formula, symmetry, case, theory, result
Cs₂MoOBr₅, No. 107, +3% biaxial strain in the (001) plane, HSE06, "largest spin moment on one atom 0.483 μB; energy relative to the unstrained cell 2.106 meV/atom; mean in-plane stress, positive in tension 0.296 GPa"
Ge₂Al₃GaO₈, No. 1, -, PBEsol, bulk modulus 50 GPa
Zn₄TaNbN₆, No. 5, -, r2SCAN, computed smallest direct gap 2.227 eV
Cd4ZnS5, I-4m2, -, rev-vdW-DF2, energy of formation -0.73 eV per atom